Computed values

NbBSe in R-3m, No. 166, neutral Se vacancy defect (VSe), relative to the pure elements, supercell of 24 atoms by LAK (remark: doubtful: it includes the strain energy of another functional's geometry) => formation enthalpy 1.81 eV
Y3Ru2In in P4/mmm, No. 123 by PET-OMat-S (machine-learned potential) (remark: without LO-TO splitting) => top zone-centre optical mode 203 1/cm
VCuAl, film with its surfaces parallel to the (001) planes, approx. thickness 8 Å, Mn instead of the outermost Cu by DFT-PBEsol => net spin moment 1.34 μ_B/atom
AgZn2InTe4 in I-42m, Cu substituting for Zn, 1 in 8 by DFT-r2SCAN => substitution energy E_sub 1.16 eV
WMnRu2 in Fm-3m, No. 225, substitutional Nb impurity at the W site (NbW), site fraction 1/8 by DFT-PBEsol => lattice parameter a 6.075 angstrom, average distance from the impurity site to the 8 nearest atoms 2.654 angstrom, lattice volume change on a per-atom basis 0.317 %
ordered CuAlSTe0.75Se0.25 in Pm, No. 6 by DFT (LDA) (remark: doubtful: it includes the strain energy of another functional's geometry) => ΔH_mix relative to CuAlSTe (Ama2) and CuAlSSe (Ama2) -1.052 meV per atom
Ba2Sc2Sb2P in I4/mmm, No. 139, (100)-oriented surface, 4.9-Å-thick slab by DFT-PBEsol => surface energy σ 0.65 J/m2
ZrNi5Al4 in P4/mmm, No. 123, (110)-oriented surface, 8.2-Å-thick slab by DFT-HSE06 => theoretical electronic band gap 0.00 eV
HfTa5Mo4 in P4/mmm, No. 123 by DFT-PBEsol => DOS near E_F (about ±0.2 eV) 0.911 states/eV per atom
SrY2Al9 in R-3m, No. 166 by DFT-r2SCAN => lattice parameter a 5.653 angstrom, unit-cell edge length c 26.31 angstrom
ordered MoSe0.5Te1.5, neutral Te vacancy defect (VTe) (site 1 of 3) in a sheet, simulation box of 36 atoms by DFT-PBEsol => thickness t measured between outermost atomic centres 4.027 angstrom, average outward breathing displacement of the defect's nearest neighbours -0.016 angstrom, maximum host-atom displacement 0.226 angstrom
Hf4CN3 in P4/mmm, (110) surface, 9.1 Å film by HSE12s (remark: doubtful: it includes the strain energy of another functional's geometry) => surface energy σ 1.66 J/m2
iridium sesquisulfide in Pbcn, No. 60 by DFT-HSE06 => theoretical direct band gap 1.810 eV
NiCu3 in C2/m by DFT-HSE06 => DOS near E_F (about ±0.4 eV) 0.236 states/eV per atom
Ga3Al4As7 in I-4m2, No. 119, substitutional Sn impurity at the Ga site (SnGa) (site 1 of 2), site fraction 1/6 by DFT-PBEsol => substitution energy E_sub 1.42 eV
La2ScAlO6 in R3, No. 146 by PBE0 => theoretical largest energy gap near the Fermi level 6.470 eV, theoretical electronic gap between occupied and empty levels 6.470 eV
Au2Ag3 in Immm, No. 71, (010)-oriented surface, 8.2-Å-thick slab by DFT-r2SCAN => theoretical electronic band gap 0.00 eV
InGa4P3NSb in Cm, No. 8 by optPBE-vdW (remark: doubtful: it includes the strain energy of another functional's geometry) => ΔH_mix relative to InGa4P4Sb (Cm) and InGa4N4Sb (Cm) 23.88 meV per atom
RhCoAl2 in Fm-3m, (110) surface, 4.1 Å film by MS-B86bl => electron work function 4.69 eV
Mo2VSnS8 in P3m1, Bi substituting for Mo (site 1 of 2), 1 in 6 by rVV10 => DOS near E_F (about ±0.4 eV) 0.320 states/eV per atom, spin polarization around the Fermi energy -12.45 %, highest spin moment of any atom 0.890 μ_B
RhPt3 in R-3m, No. 166, (11-20)-oriented surface, 8.2-Å-thick slab by DFT-PBEsol => DOS near E_F (about ±0.2 eV) 1.897 states/eV per atom
ScTiCu4GaAl in P4/mmm, No. 123, substitutional Sn impurity at the Al site (SnAl), site fraction 1/4 by DFT (LDA) (remark: doubtful: it includes the strain energy of another functional's geometry) => substitution energy E_sub 0.84 eV
Zr2TiMoC4 in R3m, No. 160 by DFT-PBEsol => DOS near E_F (about ±0.4 eV) 0.290 states/eV per atom
rock-salt cadmium(II) sulfide by mTASK => 50th-percentile optical transition energy 6.140 eV